Crystal	Symmetry	Functional	Remark	Energy of mixing from Mg4CuSe5 and Ca4CuSe5 in the Immm structure [meV/atom]
Ca3MgCuSe5	Imm2	LDA	doubtful: it includes the strain energy of another functional's geometry	27.06